Simulation summary

Task: estimate the r2SCAN result for Ti<sub>11</sub>Ta<sub>7</sub>Sn<sub>9</sub>C<sub>12</sub> (titanium tantalum tin carbide) (P31m, No. 157).
Answer: volume 14.5 Å³/atom

Q: What does r2SCAN+rVV10 give for MgBe2Te2Se (P3m1)?
A: The volume is 23.6 Å³/atom.